With HSE06 ΔSCF on r2SCAN+rVV10 geometries, we obtain for a surface Al atom (bonded to 5 O, and to P of the adsorbate; 2.0 Å below the adsorbate-free surface's top heavy atom) beside intact adsorbed PH3 on amorphous Al2O3 with 7.2 OH per nm² (coverage 0.90 per nm²) (remark: its lab check passed, but had no case like this; one small patch, and a learned potential made the glass; the surface is metastable, as it has a lower form) an Al 2p3/2 chemical shift referenced to the substrate's own Al 2p3/2 line of 0.66 eV.